Simulation summary

compound; system; method; remark; result
SiH3SiH2(ads) → SiH3(ads) + SiH2(ads) on Mo(110); -; harmonic transition-state theory on optB88-vdW//rev-vdW-DF2; "the same calculation in rev-vdW-DF2 missed its lab check on barriers; the saddle is mainly another motion than the bond's breaking; further bonds break past the saddle"; "decadic logarithm of the forward rate coefficient in s⁻¹ at 200 °C 9.1; decadic logarithm of the forward rate coefficient in s⁻¹ at 300 °C 9.6; decadic logarithm of the forward rate coefficient in s⁻¹ at 400 °C 10.0; log10 k_b (s⁻¹ per site, unit coverages) at 300 °C -3.9"
bond cleavage in Si2H6* to yield SiH3SiH2* and H* on Ru(0001) with an acetylacetonate adlayer of 1.9 ligands nm⁻²; 1.59 nm² cell, acac: acetylacetonate; harmonic transition-state theory on RPBE//rev-vdW-DF2; "an adsorbate has partly split; it may split as it lands"; "decadic logarithm of the forward rate coefficient in s⁻¹ at 200 °C 12.9; decadic logarithm of the forward rate coefficient in s⁻¹ at 300 °C 12.9; decadic logarithm of the forward rate coefficient in s⁻¹ at 400 °C 13.0"